Simulation summary

Y2Pd2Ga (P4/mbm), (101) surface, 11.5 Å film / r2SCAN meta-GGA / WF: 3.2 eV
LaGa2Al2 (I4/mmm), Sr substituting for La, 1 in 9 / HSE06 hybrid DFT (remark: doubtful: it includes the strain energy of another functional's geometry) / energy of substitution: 0.9 eV
(100) Sn₂SrTe₃ surface (Immm, No. 71), slab thickness = 9.1 Å / HSE06 hybrid DFT / computed Eg (direct): 1.381 eV
(100) SnZr₂Mg surface (I4/mmm, No. 139), slab thickness = 6.5 Å / r2SCAN+D3(BJ)-ATM+SOC / density of electronic states g(E) within roughly 0.2 eV on either side of the Fermi level: 0.832 states/eV per atom
Ga₂Ba₄O (P2₁/m, No. 11), neutral vacant Ga site (VGa) (6-fold site), 28-atom simulation cell / DFT-LDA / density of electronic states g(E) within roughly 0.4 eV on either side of the Fermi level: 0.738 states/eV per atom
Zn₂Ca₂SrBaN₄ (Amm2, No. 38) / DFT-LDA / formation enthalpy: -1.0 eV/atom
ordered Hf₀.₅Zr₀.₅Se₅ (Amm2, No. 38) / r2SCAN+D3(BJ)-ATM+SOC / E_mix (ref. ZrSe₅ and HfSe₅, both Cmcm): 0.070 meV/atom
CoPt2Ni (Cm) / r2SCAN meta-GGA / lattice constant a: 5.398 angstrom / b lattice parameter: 5.398 angstrom / unit cell dimension c: 11.25 angstrom
AuRbC₂ (P4/mmm, No. 123), Ba substituting for Rb (BaRb), on 1 of 8 sublattice sites / HSE06 hybrid DFT / computed max. energy gap near EF: 2.788 eV / computed E_LUMO − E_HOMO: 0.000 eV
Na3Cu3P2Se4S4 (P1) / HSE06 hybrid DFT (remark: doubtful: it includes the strain energy of another functional's geometry) / E_mix (ref. Na₃Cu₃P₂S₈ and Na₃Cu₃P₂Se₈, both P1): 3.095 meV/atom
indium tantalate (InTaO₄) (C2/m, No. 12), (001) slab, slab thickness = 13.2 Å / HSEsol / IP: 9.5 eV
V₃S₂ (I4/mmm, No. 139), 2D sheet, 1L / MS-B86bl (remark: doubtful) / density of electronic states g(E) within roughly 0.2 eV on either side of the Fermi level: 0.560 states/eV per atom
MnCo10Ni (Pmm2) / HSE06 hybrid DFT / magnetic moment: 2.0 μ_B/atom
(110) Sn₂InZr surface (P4/mmm, No. 123), slab thickness = 10.9 Å / r2SCAN meta-GGA / WF: 4.1 eV
AuRuNb₆ (Pm3̄, No. 200) / HSE06 hybrid DFT / density of electronic states g(E) within roughly 0.4 eV on either side of the Fermi level: 0.587 states/eV per atom
In₂AlGa₆Ag₃La₃ (F222, No. 22) / MACE-MPA-0 (machine-learned potential) / G_VRH: 37.53 GPa / aggregate Young's modulus Y (VRH): 95.61 GPa / frequency of the highest optical mode at Γ in the computed cell: 257.1 cm-1 / E_mix (ref. LaAgGa₂Al and LaAgGa₂In, both I4̄m2): 1.777 meV/atom / Poisson's ratio (Hill): 0.274 / longitudinal acoustic velocity (polycrystalline average): 4.102 km/s